crystal; case; method; remark; ETS − E(DB⁰) − E(HF, gas) [eV]
near-interface Si dangling bond (back bonds: 2 Si, 1 O) in Al2O3 on Si(001); 0.6 Å into the Si from interface 2, the lower (001) face of Si against Al2O3, total charge 0, reaction: Si• + HF → Si-F + H; RPBE; "one path at one site in one model; the released atom ends up bonded, not free; an end point may not be fully relaxed; more than one step, with one saddle converged; not checked against measurements"; 1.22